CoNi4Cu3 (P3m1), (11-20) surface, 3.7 Å film by PBEsol -> density of states within about 0.2 eV of the Fermi level 1.225 states/eV per atom, spin polarisation near the Fermi level -67.78 %, largest spin moment on one atom 1.956 μB
(10-10) IrRu5 surface (No. 189), 16.2 Å thick layer by r2SCAN -> density of states within about 0.2 eV of the Fermi level 1.147 states/eV per atom
Hf3Pd2Ru (No. 123) by r²SCAN-L -> density of states within about 0.2 eV of the Fermi level 0.676 states/eV per atom
AgCa4Pt3 (No. 166) by vdW-DF2 -> density of states within about 0.2 eV of the Fermi level 0.263 states/eV per atom
Mn2SiTa (No. 225) by PBEsol -> density of states within about 0.2 eV of the Fermi level 0.849 states/eV per atom, mean Fermi velocity 2.340 10⁵ m/s, spin polarisation near the Fermi level -55.73 %, shear modulus (Hill average) 126.8 GPa, Young's modulus (Hill average) 327.1 GPa, elastic constant C11 412.5 GPa
(010) MnSbTi surface (No. 62), 5.7 Å thick layer by LDA (remark: doubtful) -> density of states within about 0.2 eV of the Fermi level 0.703 states/eV per atom, spin polarisation near the Fermi level -36.35 %, largest spin moment on one atom 3.957 μB
(11-20) CuPt2Zn surface (No. 166), 8.3 Å thick layer by r2SCAN -> density of states within about 0.2 eV of the Fermi level 0.496 states/eV per atom
(10-11) AlFe3Ga surface (No. 166), 8.3 Å thick layer by r2SCAN -> density of states within about 0.2 eV of the Fermi level 0.526 states/eV per atom, spin polarisation near the Fermi level -9.38 %, largest spin moment on one atom 2.745 μB
AlZn (No. 129) by optB88-vdW (remark: doubtful) -> density of states within about 0.2 eV of the Fermi level 0.326 states/eV per atom, mean Fermi velocity 10.97 10⁵ m/s
(100) AuCuLa2 surface (No. 31), 9.3 Å thick layer by r2SCAN (remark: doubtful) -> density of states within about 0.2 eV of the Fermi level 0.976 states/eV per atom
(11-20) NiRu3 surface (No. 187), 6.7 Å thick layer by HISS -> density of states within about 0.2 eV of the Fermi level 0.663 states/eV per atom
(010) MoN4W3 surface (No. 31), 11.4 Å thick layer by HISS -> density of states within about 0.2 eV of the Fermi level 0.339 states/eV per atom